Calculated properties

H3PO4-induced rupture of the Si-O linkage in the Si(CH2CH2CF3)(OH)2-OSiH3 cluster (a model of a low-k film or a silane monolayer) in aqueous solution (3 further explicit waters, etchant at 1 mol/L, associative path) was studied in ωB97M-V/SMD//B3LYP-D4 (remark: this method missed its lab check; the change with temperature is unreliable; a lower path may exist), where its activation free energy at 80 °C (largest rise from the reactants or any earlier minimum) equals 90.4 kJ/mol, its log10 of the per-bond transition state theory rate in s⁻¹ at 80 °C in 1 M etchant equals -0.5, its activation free energy at 160 °C (largest rise from the reactants or any earlier minimum) equals 108.4 kJ/mol and its log10 of the per-bond transition state theory rate in s⁻¹ at 160 °C in 1 M etchant equals -0.1.
an ordinary Si–Si bond with 2 extra Cl atoms near the SiO2/Si(001) interface, with the SiO2 nitrided (1.2 Å into the Si from interface 1) was studied in HISS (remark: one site in one model; the passivant doesn't stay bonded at the defect; not checked against measurements), where its binding energy relative to 2 free Cl atoms (positive if bound), Fermi level at the CBM of Si equals 3.28 eV.
He trapped at a vacancy in Pd (space group #225) (He next to 12 Pd) was studied in r2SCAN+rVV10 on rescaled r2SCAN geometries (remark: not checked against measurements; run without spin, though r2SCAN would give the crystal moments), where its Eb of interstitial He to the vacancy (no ZPE, Eb > 0 for attraction) equals 2.66 eV and its zero-point-corrected vacancy binding energy E_bind of interstitial He (ZPE from r2SCAN, positive when binding is favorable) equals 2.68 eV.
Within optB88-vdW//rev-vdW-DF2, the reaction Ir(hfac)(CO)2* + H* → Ir(CO)2* + Hhfac* on Ir(211) precovered with 5.5 H per nm² (1.82 nm² cell, Hhfac: hexafluoroacetylacetone (enol), hfac: hexafluoroacetylacetonate) (remark: the same calculation in rev-vdW-DF2 missed its lab check on clean surfaces' barriers; the clean surface's value is doubtful; the clean surface's cell may differ in width) is found to have a TS energy shift, covered minus clean surface, gas-referenced of 1.12 eV.
Within r2SCAN meta-GGA, Hf-site Y (Y_Hf) in HfC (space group #225) (rich limits set by the pure elements or spontaneous vacancies, ignoring other compounds) (remark: not checked against measurements) is found to have an Y impurity formation energy in the Hf-rich limit, referenced to bulk Y of 1.33 eV and an Y impurity formation energy in the C-rich limit, referenced to bulk Y of -0.12 eV.
Within ωB97M-V/SMD//B3LYP-D4, H3PO4-mediated Al–P bond scission in the AlP model cluster AlCl2(H2O)-PH2 in water (3 further explicit waters, etchant at 1 mol/L, a path on which the metal first binds the new group) (remark: this method missed its lab check; includes the metal's uptake of water; the metal may hold too few waters) is found to have a Gibbs free energy of the product complex relative to the separated reactants at 25 °C of -119.2 kJ/mol.
An As atom (bonded to 1 H at 1.52 Å, 1 Ga at 2.50 Å and 1 In at 2.65 Å; bonded to the added H; 0.8 Å into the In0.5Ga0.5As from the interface) at a regular As-As bond with added 2 H (charge 0; 1.2 Å into the In0.5Ga0.5As from the interface) in a stack of Al2O3 on the As-terminated In0.5Ga0.5As(001) surface was studied in r2SCAN ΔSCF on HSE06 geometries (remark: atoms' shifts narrowly missed their lab check; one small model of the interface; the alloy is an ordered stand-in; atoms move off their sites), where its As 3d core-level shift relative to the mean binding energy inside defect-free In0.5Ga0.5As equals 0.36 eV.
the gas-phase reaction TaMe5 + H2S → TaMe4(SH) + CH4 was studied in transition-state theory on PBE0-D3(BJ) (remark: not checked against measurements; the barrier from the reactants' complex may be much higher), where its log10 of the reaction frequency per molecule (s⁻¹) in 100 Pa of co-reactant at 200 °C equals -0.7, its log10 of the reaction frequency per molecule (s⁻¹) in 100 Pa of co-reactant at 300 °C equals -0.3 and its log10 of the reaction frequency per molecule (s⁻¹) in 100 Pa of co-reactant at 400 °C equals 0.0.
MoTe2 (2H polytype, P63/mmc) containing 5.4×10²⁰ I atoms per cm³ on 2.08% of its Te lattice sites (bulk layered crystal, periodic array of neutral dopants, at the undoped r2SCAN+rVV10 lattice, no spin-orbit coupling) was studied in LAK on r2SCAN+rVV10 geometries (remark: not checked against measurements), where its projection of the CBM state onto I equals 1.4 % and its exchange splitting of the conduction band minimum (minority minus majority spin) equals 0.054 eV.
Within HSE06 hybrid DFT, the F-Ti pair (F_O–Ti_Hf) in HfZrO4 (space group #7) (polar orthorhombic phase, Hf and Zr in alternate (001) planes, charge 0, spin 1/2, on the O site with 2 Hf and 1 Zr at a mean 2.11 Å, about C1 symmetry, nucleus: Zr with 7 O at 2.04 to 2.25 Å, 3.35 Å from the atom with the most spin) (remark: hardly checked against measurements for such a metal; the isotropic part is numerically unsure by about 3 MHz; the isotropic part lacks core polarization) is found to have a ⁹¹Zr principal hyperfine coupling constant of smallest magnitude of -6.23 MHz, a zirconium-91 principal hyperfine coupling (intermediate in magnitude) of -6.95 MHz and a largest-magnitude principal value of the ⁹¹Zr hyperfine tensor of -7.27 MHz.
Within HSE06 hybrid DFT, In_Si near the a-SiO2/a-InGaZnO4 interface (5.8 Å into the amorphous SiO2 from interface 2, at a site bonded to 4 O) (remark: one site in one model; involves a charge at which the stack's own anions bond to each other; not converged with the cell's size; this method missed its lab check) is found to have a (+1/-1) charge transition level above the VBM of amorphous SiO2 of 2.30 eV and a separation between the amorphous SiO2 conduction-band edge and the +1/-1 trap level, EC − Et of 5.17 eV.
Within r2SCAN meta-GGA, Si interstitial migration in NbC (space group #225) is found to have a q_Bader(Si) at the transition state of 2.27 e, a m_Si at the TS of 0 μB, a V_rel (saddle point) of 19.6 Å3, a d_min(Si-C) at the TS of 1.75 Å and a d_min(Si-Nb) at the TS of 2.16 Å.
Within HSE06 + one-dimensional multiphonon theory, the Al-H pair (Al_Si–H_i) in beta-Si3N4 (net spin 0 μB at charge 0 and 1 μB at charge -1, in a metastable form at charge 0) (remark: a lower electronic state was found; one charge is never the lowest (negative U); the carrier changes its orbital on the way; one vibration describes it poorly; from an extrapolated curve; such values missed their lab check badly, and real capture can be far faster) is found to have a direct MPE electron capture cross section at room temperature (initial charge 0) of 3.3e-18 cm², a direct MPE electron capture cross section at 150 K (initial charge 0) of 4.5e-18 cm², a direct MPE electron capture cross section at 450 K (initial charge 0) of 3.5e-18 cm², a nonradiative electron capture coefficient at room temperature, direct multiphonon emission, for a center initially in charge state 0 of 4.6e-11 cm³/s and an activation energy of the electron capture cross-section near 300 K, charge state 0 of -0.01 eV.
Within r2SCAN meta-GGA, Zn-site Nb (Nb_Zn) in zinc-blende ZnSe (space group #216) (remark: the spin is unsure) is found to have a Nb local moment for q = 0 (PAW sphere) of 1.90 μB.
Within HSE06 hybrid DFT, Nb on Ga's site in zinc-blende GaP (space group F-43m) (charge +1, spin 1/2, about D2d symmetry, nucleus: P with 4 Ga at 2.35 to 2.36 Å, 5.96 Å from the atom with the most spin, mean of 8 alike) (remark: the isotropic part lacks core polarization) is found to have a ³¹P HFC Axx (principal value of smallest magnitude) of 4.41 MHz, a middle principal phosphorus-31 HFC value by magnitude of 4.59 MHz and a largest-magnitude principal value of the ³¹P hyperfine tensor of 7.02 MHz.
Within r2SCAN-D4//ωB97X-D3(BJ), the insertion MoO2Cl2(g) + SiHCl(g) → MoO2(SiHCl2)Cl(g) (remark: the same calculation in ωB97M-V missed its lab check on transition metals' reaction enthalpies; a species has a lower, rearranged form) is found to have an enthalpy change from reactants to products at 298 K of -173.5 kJ/mol.
An O atom (bonded to 3 Ga; 2.81 Å from the defect) at an O vacancy (charge +2; the missing O was bonded to 3 Ga; nearest metals Ga at 1.8 Å, Ga at 2.0 Å, Ga at 2.3 Å, Ga at 2.5 Å and Ga at 3.2 Å) in amorphous In-Ga mixed oxide with a molar In-to-Ga ratio of 1:5 was studied in HSE06 on r2SCAN geometries (remark: such values missed their lab check; a learned potential made the glass; includes a lasting rearrangement of the glass), where its ¹⁷O QCC (C_Q) equals 6.54 MHz.
A surface Al atom (bonded to 3 O, and to F of the adsorbate; 0.3 Å above the adsorbate-free surface's top heavy atom; one of 3 alike) beside the adsorbed product of the step WF5* → WF4* + F* (earlier: WF6 dissociates at its bond to F) on bare (0001) surface of α-Al2O3 (coverage 0.73 per nm²) was studied in PBEsol ΔSCF on r2SCAN+rVV10 geometries (remark: its lab check passed, but had no case like this; its calibration, in a metal, may not carry over; the product may have lower forms), where its Al 2p3/2 binding energy (referenced to the vacuum level of the adsorbate-free surface, calibrated to one measured line) equals 79.26 eV.
gaseous NiH(acac) (name: (acetylacetonato)hydridonickel) was studied in binary-encounter-Bethe (BEB) theory on G0W0 levels//ωB97X-D3(BJ) (remark: not checked against measurements), where its total electron ionization cross section at 10 eV equals 0.151 Å², its total electron ionization cross section at 12 eV equals 0.802 Å², its total electron ionization cross section at 15 eV equals 2.24 Å², its total electron ionization cross section at 20 eV equals 5.80 Å², its total electron ionization cross section at 30 eV equals 11.4 Å² and its total electron ionization cross section at 50 eV equals 16.7 Å².
The etch step (*As)2(*AsBr)GaBr → the surface without it + GaBr(g) (GaBr leaving; once the site has reacted with 1 Br2) on clean GaAs(110) surface (1.35 nm² cell) was studied in r2SCAN+rVV10 (remark: a structure isn't fully relaxed; it's only for a move to another site; the saddle may be that of another motion; charges from the smooth valence density), where its transition-state Bader charge q of the reacting gallium atom equals 0.70 e.
Within r2SCAN+rVV10, Be+Si co-substituted GaN in the zinc blende structure (cation site fractions: Be 12.5%, Si 12.5%) (stress-free, one quasi-random Ga36Be6Si6N48 cell) (remark: not checked against measurements) is found to have a lattice parameter a of 4.385 Å.
An In atom (bonded to 5 O at 2.00 to 2.21 Å) in amorphous In-Zn mixed oxide with a molar In-to-Zn ratio of 5:1 (defect-free, quenched sample 6) was studied in r2SCAN meta-GGA (remark: such values missed their lab check, which had only other elements; a learned potential made the glass), where its ¹¹⁵In NQCC (C_Q) equals 327 MHz and its electric-field-gradient (EFG) asymmetry η equals 0.88.
Within HSE06 on r2SCAN geometries, AlSb (F-43m) at a substitutional C doping level of 5.4×10²⁰ cm⁻³ (Al-site dopant fraction x = 3.12%) (periodic array of neutral dopants, at the undoped r2SCAN+rVV10 lattice, no spin-orbit coupling) (remark: not checked against measurements) is found to have a total spin moment per impurity of 1 μB, a site-projected magnetic moment of C of 0.10 μB and a magnetic moment on the atoms neighboring C of 0.28 μB.
The Y-Y pair (Y_Zr–Y_Zr) in zircon-type ZrSiO4 (charge -1, spin 1/2, about Cs symmetry, nucleus: Zr with 8 O at 2.12 to 2.30 Å, 4.1 Å from the atom with the most spin) was studied in HSE06 hybrid DFT (remark: the isotropic part is numerically unsure by about 3 MHz; the isotropic part lacks core polarization), where its ⁹¹Zr isotropic hyperfine coupling constant equals 1.51 MHz.